DFT results

Measurements on unstrained AlPO4 (phase not stated) find an optical gap of 8.1 eV.
Q: What does PBE+D4 give for tridymite-type AlPO4 in P6_3mc (-2.4% biaxial strain in the (0001) plane)?
A: The calculated Eg is 5.57 eV.

Task: estimate the GW (G0W0@PBE) result for ordered RbTa0.5Nb0.5O3 in Fm-3m (on the lattice of K2TaNbO6).
Answer: calculated Eg 2.59 eV

Task: estimate the PET-OMAD-S (machine-learned potential) result for Sc2CS in P3m1.
Answer: lowest zone-center optical phonon frequency (negative if imaginary) 79.82 cm⁻¹

Task: estimate the PBEsol result for PbGe7 in P3m1.
Answer: formation energy from the elements 0.12 eV atom⁻¹

Task: estimate the HSE06@PBE result for LiNa5S6 in Amm2.
Answer: calculated Eg 1.74 eV

Task: estimate the revPBE result for a nanosheet of SnHfSeS3 (+1.6% uniaxial strain in its plane, at right angles to a shortest lattice vector, other dimensions held).
Answer: electron affinity 6.09 eV

Q: What does PBE+SOC give for hexagonal WN in P-6m2 (+2.4% biaxial strain in the (0001) plane)?
A: The calculated Eg is 0.00 eV.

Task: estimate the r2SCAN result for ordered Cd0.25Zn0.75S0.5Te0.5 in Amm2 (Ima2 order) (remark: doubtful: it includes the strain energy of another functional's geometry).
Answer: energy relative to the ordered Cmm2 structure 3.239 meV/atom